Computed values

gaseous As(OH)3, name: trihydroxyarsine
functional: binary-encounter-Bethe (BEB) theory on G0W0 levels//ωB97X-D3(BJ)
remark: not checked against measurements
electron-impact ionisation rate coefficient for Maxwellian electrons at kT = 2 eV: 1.3e-16 m³/s
electron-impact ionisation rate coefficient for Maxwellian electrons at kT = 3 eV: 1.3e-15 m³/s
electron-impact ionisation rate coefficient for Maxwellian electrons at kT = 5 eV: 9.7e-15 m³/s
electron-impact ionisation rate coefficient for Maxwellian electrons at kT = 10 eV: 5.6e-14 m³/s

H2 adsorbed on Si-terminated TaSi2(10-12) precovered with 5.2 Cl per nm², 1.53 nm² cell
functional: rev-vdW-DF2
hydrogen–hydrogen bond length in the adsorbate: 0.75 angstrom

BH* dissociation to B* and H* on the Pt(111) surface
functional: RPBE//rev-vdW-DF2
activation energy from the adsorbed reactant: 0.73 eV

amorphous In-Ga-Zn-O (In:Ga:Zn = 3:1:2), O atom (bonded to 2 In and 2 Zn; 2.82 Å from the defect) at an O vacancy holding one H (charge -1; as H on metal; the missing O was bonded to 3 In; nearest metals In at 1.9 Å, In at 2.2 Å, In at 2.2 Å, Zn at 3.5 Å and Zn at 3.5 Å)
functional: HSE06 on r²SCAN geometries
remark: such values missed their lab check; a learned potential made the glass; it may ionize in a larger cell; metals trap two of the electrons, and in HSE06 such forms are almost never as stable as charge +1; includes a lasting rearrangement of the glass
¹⁷O quadrupole coupling C_Q (eQV_zz/h): 1.94 MHz

reconstructed bare monoclinic HfO₂(001) with O then replaced by S at 8.5 per nm², recoil ejection of HfS from the surface, outward-normal kick to the whole HfS group incl. shared ligands, 2 Hf-O, 3 Hf-S and 1 S-Hf bonds to the surface, Hf 1.38 Å below the highest atom, 1.06 nm² cell, 0 K
functional: HSE06 on r²SCAN geometries
remark: not checked against measurements
unrelaxed binding energy of HfS (cost of removal as a neutral unit, all atoms fixed): 14.68 eV

zincblende GaP, substitutional osmium impurity at the gallium site, charge 0, spin 1/2, about C3v symmetry, nucleus: Os with 4 P at 2.27 to 2.30 Å, part of the defect and with the most spin
functional: DD-PBE0 on HSE06 geometries
remark: transition-metal guests' couplings missed their lab check; much of the isotropic part may be the PAW potential's error; the PAW potential made test molecules' isotropic parts too large; the orbital term is left out, and may be large; the isotropic part lacks core polarization
¹⁸⁹Os HFC constant a_iso: -83.0 MHz

antipolar Pbca-ZrO₂ with 6.25% of the host cations replaced by calcium and 3.12% of the oxygen sites left vacant to compensate, ε_xx = ε_yy = +2% referred to the polar phase's (001) plane, this phase's own lowest-energy orientation, one SQS realization, Zr₃₀Ca₂O₆₂
functional: DFT (r2SCAN)
remark: not checked against measurements
calculated energy band gap (counting any defect levels): 4.06 eV

rutile (O₂Ti), substitutional copper impurity at the titanium site, net magnetization 5 μB (q = +2), 4 μB (q = +1), metastable geometry for q = +1
functional: hybrid DFT (HSE06)
remark: the same atoms are lower as another defect; depends on the cell's size; such values missed their lab check
1D effective phonon energy ħΩ, charge +2, +2/+1 CCD: 26 meV
relaxation energy in charge state +1, from the equilibrium geometry of charge state +2: 1.17 eV
electron–phonon coupling strength (Huang–Rhys factor) in charge state +1, from the geometry of charge state +2: 33
1D effective phonon energy ħΩ, charge +1, +2/+1 CCD: 30 meV
spectral width of the emission at T = 0 K (e⁻ capture, initial q = +2): 0.49 eV

gaseous Ga(SiHClF)F2
functional: ωB97X-D3(BJ)
dipole moment μ: 2.68 D

hydroxylated hexagonal La₂O₃(0001) surface with 10.0 OH/nm², band of the O-H stretch of weakly hydrogen-bonded OH bonded to three La (the higher in wavenumber of 2 such; 2 modes per cell) at the reacting site before the step O-H* + MoO2Cl2 → O-MoO2Cl* + HCl, 1.2 nm² surface cell
functional: r²SCAN+rVV10
remark: such values missed their lab check in r2SCAN+rVV10; one of several forms of this termination; rough for a hydrogen-bonded group
anharmonic wavenumber estimated from a Morse potential: 3591 cm⁻¹

I-doped wurtzite CdS (P6₃mc) with I on 2.78% of the S sites (5.5×10²⁰ cm⁻³), neutral dopants in a periodic supercell, lattice constants fixed at the undoped r2SCAN+rVV10 values, without SOC
functional: DFT (r2SCAN)
remark: not checked against measurements
Fermi level relative to the conduction band minimum in the rigid-band model of the undoped host with the same number of electrons: 0.946 eV
g(E_F) of the undoped host in the rigid-band model at equal electron concentration: 1.3e+21 per eV per cm³

gas-phase ion-pair formation e⁻ + GeMe2(tBu) → GeMe(tBu)⁺ + CH3⁻ + e⁻
functional: CCSD(T)//ωB97X-D3(BJ)
remark: not checked against measurements
0 K thermochemical threshold energy: 9.62 eV

gas-phase ligand-exchange reaction TaF₅ + GeH₄ → TaHF₄ + GeH₃F
functional: r²SCAN-D4//ωB97X-D3(BJ)
remark: not checked against measurements
heat of reaction ΔH at 298 K: 127.1 kJ mol⁻¹

otherwise clean InAs(110) surface, reaction C2H5* + H* → C2H6(g) (recombinative desorption) at two top atoms that face each other across a trough (In-C2H5 and As-H), 1.57 nm² supercell
functional: RPBE//r²SCAN+rVV10
remark: r2SCAN+rVV10 missed its lab check on barriers
energy barrier: 0.96 eV
reverse barrier from the adsorbed products: 2.08 eV

MgSe₄Zn₃ (P4̄3m, No. 215), substitutional silicon impurity at the selenium site, ordered alloy
functional: hybrid DFT (HSE06)
remark: the host's gap may be too narrow
(+4/+2) defect level above the top of the valence band: 0.60 eV
(+4/+2) defect level below the bottom of the conduction band: 2.04 eV
(+2/0) defect level above the top of the valence band: 0.86 eV
(+2/0) defect level below the bottom of the conduction band: 1.78 eV
(0/−1) defect level above the top of the valence band: 1.48 eV
(0/−1) defect level below the bottom of the conduction band: 1.16 eV

CaAg2 (Imma)
functional: r²SCAN + spin-orbit coupling
remark: not checked against measurements
ballistic conductance per unit area across the (001) plane: 0.473 ×10¹⁵ S/m²
ballistic conductance per unit area across the (100) plane: 0.544 ×10¹⁵ S/m²
ballistic conductance per unit area across the (010) plane: 0.410 ×10¹⁵ S/m²
ballistic conductance per unit area across the (110) plane: 0.538 ×10¹⁵ S/m²
ballistic conductance per unit area across the (101) plane: 0.537 ×10¹⁵ S/m²
ballistic conductance per unit area across the (011) plane: 0.440 ×10¹⁵ S/m²

monoclinic O₂Zr (P2₁/c, No. 14), substitutional strontium impurity at the zirconium site adjacent to a substitutional nitrogen impurity at the oxygen site, charge +2, spin 1/2, on the O site with 3 Zr at a mean 2.09 Å, about C1 symmetry, nucleus: N with 2 O at 1.34 to 1.36 Å and 2 Zr at 2.41 to 2.63 Å, part of the defect and with the most spin
functional: hybrid DFT (HSE06)
¹⁴N Fermi contact hyperfine constant: 41.1 MHz
axial part b of the ¹⁴N hyperfine interaction (A∥ = a_iso + 2b): 40.1 MHz
e²Qq/h (¹⁴N): 4.95 MHz
asymmetry parameter of the electric-field-gradient (EFG) tensor: 0.40
Voronoi spin population of the atom: 0.645 electrons
N_s↑ − N_s↓ in the atom's PAW sphere: 0.022 electrons

F⁻-induced scission of the Hf–O bond of HfF₃-OSi(OH)₃ (a model cluster for Hf silicate) in water, plus 3 explicit H2O, etchant conc. 1 M, route beginning with attachment of the incoming group to the metal
functional: ωB97M-V/SMD//B3LYP-D4
remark: this method missed its lab check; the change with temperature is unreliable; the metal has fewer neighbors than in many solids, so may react far more easily than its film; the metal may hold too few waters; ωB97M-V's barriers on metals are below measured ones; forms with a further bridge, which can be much lower, were left out
Gibbs free energy barrier at 80 °C (largest rise from the reactants or any preceding minimum): 53.0 kJ mol⁻¹
base-10 logarithm of the per-bond Eyring rate in s⁻¹ at 80 °C and an etchant concentration of 1 mol L⁻¹: 5.0

wurtzite GaN (P63mc), Re on Ga's site, charge +4
functional: DFT (r2SCAN)
remark: such values missed their lab check, which had only other elements
Ga 2p BE(defective) − BE(pristine), initial state only, 9-atom mean for the lower-valued of 2 kinds of site at 3.3 Å from the defect centre: 1.80 eV
initial-state Ga 2p core-level binding energy shift relative to the pristine crystal, averaged over 3 atoms at 3.3 Å from the defect center (higher value of 2 inequivalent site types at that distance): 1.85 eV

clean Pd(111), surface Pd atom (bonded to H and 9 Pd; level with the adsorbate-free surface's top heavy atom; one of 3 alike) beside reacted HBr (split into Br (on Pd) and H (on Pd)), coverage 0.95 × 10¹⁴ cm⁻²
functional: r²SCAN+rVV10
remark: other products may be lower
d(Pd–H): 1.80 angstrom
Pd-Pd bond length (min): 2.71 angstrom
longest Pd–Pd bond length: 2.79 angstrom

the reaction HCOOH* → CHOH* + O* on Ir(111) precovered with 1.9 (EtCp) per nm², 1.61 nm² cell
functional: rev-vdW-DF2
r(O···C) of the scissile bond in the transition structure: 2.08 angstrom
modulus of the imaginary harmonic frequency of the transition structure on a rigid slab: 315 cm⁻¹
net atomic Bader charges summed over the adsorbate in the transition state: -0.70 e
ZPE(TS) − ZPE(reactant state): -0.03 eV

non-defective Al–O bond near the amorphous Al₂O₃/1L-MoS₂ interface, 2.1 Å into the amorphous Al2O3 from interface 1, total charge 0, reaction: Al-O + H2 → Al-H + H-O
functional: RPBE + transition-state theory with a kT/h prefactor
remark: one path at one site in one model; may include a change elsewhere in the stack; not checked against measurements
log10 k_f (k_f in s⁻¹, ZPE-corrected) at 125 °C: -8.0
log10 k_f (k_f in s⁻¹, ZPE-corrected) at 400 °C: 0.8

reaction CoCp2* → Co(cyclo[CCHCHCHCH])(Cp)* + H* on Co/Si-terminated CoSi(100) precovered with 3.8 I per nm², supercell area of 1.56 nm²
functional: RPBE//rev-vdW-DF2
remark: the search may have missed a lower arrangement of the layer
activation energy from the adsorbed reactant: 0.35 eV
transition-state energy relative to that on the clean surface, both referenced to the gas phase: -0.26 eV

α-Al₂O₃, substitutional gallium impurity at the aluminum site adjacent to a substitutional carbon impurity at the aluminum site, most stable geometry for each charge state
functional: DD-r²SCAN
remark: not checked against measurements
V_rel (q = +2, E_F = VBM): 6.1 Å3
defect relaxation volume in charge state +2 at E_F = E_CBM: 22.2 Å3

amorphous In-Ga-Zn-O (In:Ga:Zn = 1:1:4), Zn atom (bonded to 4 O; 3.23 Å from the defect) at interstitial H (charge -1; as a hydroxyl; nearest metals Ga at 2.4 Å, Ga at 2.6 Å, Ga at 2.6 Å, Zn at 2.7 Å and Zn at 2.8 Å)
functional: LAK on r²SCAN geometries
remark: such values missed their lab check; a learned potential made the glass; it may ionize in a larger cell; metals trap two of the electrons, and in HSE06 such forms are almost never as stable as charge +1; includes a lasting rearrangement of the glass
C_Q (e²qQ/h) of ⁶⁷Zn: -8.6 MHz

otherwise H-passivated (110) surface of Si, band of the Si-H stretch of SiH bonded to three Si (one mode per cell) beside the reacting site before the step H2O(g) → OH* + H* (at two bonded surface atoms (bare Si and bare Si)), 1.3 nm² surface cell
functional: rev-vdW-DF2
remark: not checked against measurements
surface-normal component of the infrared intensity per cell: 9.8 km/mol

an O vacancy with added N near the interface of amorphous SiO2 on amorphous InGaZnO4, 5.6 Å into the amorphous SiO2 from interface 1
functional: HISS
remark: one site in one model; a lower state of another sort isn't counted; not checked against measurements
passivation energy with respect to molecular N₂ for E_F at midgap of amorphous InGaZnO₄ (exothermic < 0): 4.37 eV
passivation energy relative to NH₃ less 3/2 H₂, E_F at midgap of amorphous InGaZnO₄ (negative if exothermic): 5.60 eV

gas-phase reaction Ta(CH₃O)₂I₃ + CH₃OH → Ta(CH₃O)₃I₂ + HI
functional: transition-state theory with Eckart tunneling on ωB97M-V//ωB97X-D3(BJ)
remark: this method missed its lab check on rates; overstated, as the saddle lies below the reactants
log₁₀ of the second-order rate constant (cm³ molecule⁻¹ s⁻¹) in the infinite-pressure limit at 100 °C: -14.5
log₁₀ of the second-order rate constant (cm³ molecule⁻¹ s⁻¹) in the infinite-pressure limit at 200 °C: -14.6
log₁₀ of the second-order rate constant (cm³ molecule⁻¹ s⁻¹) in the infinite-pressure limit at 300 °C: -14.6
log₁₀ of the second-order rate constant (cm³ molecule⁻¹ s⁻¹) in the infinite-pressure limit at 400 °C: -14.6

4H-CSi, silicon vacancy defect adjacent to a substitutional boron impurity at the silicon site, most stable geometry for each charge state
functional: DD-r²SCAN
remark: the spin is unsure; the pair may not be bound; not checked against measurements
(−1/−2) defect level above the top of the valence band: 1.96 eV
∂(ε(-1/-2) − E_VBM)/∂P: -4 meV/GPa
d[E_C − ε(-1/-2)]/dP: 7 meV/GPa

amorphous In2O3, O atom (bonded to 3 In; 3.44 Å from the defect) at an O vacancy (charge +2; the missing O was bonded to 3 In; nearest metals In at 2.2 Å, In at 2.4 Å, In at 2.6 Å, In at 3.0 Å and In at 3.4 Å)
functional: HSE06 on r²SCAN geometries
remark: such values missed their lab check; a learned potential made the glass
¹⁷O quadrupole coupling C_Q (eQV_zz/h): 4.28 MHz

Fe on Ga's site near the interface of amorphous Al2O3 on amorphous InGa3Zn2O8, 0.4 Å into the amorphous InGa3Zn2O8 from interface 1, at a site bonded to 4 O, Fermi level at the VBM of amorphous InGa3Zn2O8, against bcc Fe and α-Ga
functional: HISS
remark: one site in one model; includes a wider rearrangement of the stack; not converged with the cell's size; an unsure charge correction; a hybrid's energy for a metal is a doubtful reference; not checked against measurements
defect formation energy E_f for q = +3: -4.08 eV
defect formation energy E_f for q = +2: -3.09 eV
defect formation energy E_f for q = +1: -1.84 eV

polar orthorhombic (Pca21) ZrO₂ with Ba on 6.25% of the cation sites and compensating vacancies on 3.12% of the O sites, ε_xx = ε_yy = 0% referred to the polar phase's (001) plane, this phase's own lowest-energy orientation, one SQS realization, Zr₃₀Ba₂O₆₂
functional: HSE06 on r²SCAN+rVV10 geometries
remark: not checked against measurements
offset of the highest occupied level from that of the polar Pca2_1 film, aligned at the anions: 0.00 eV
conduction-band offset relative to the polar Pca21 film (anion-aligned): 0.00 eV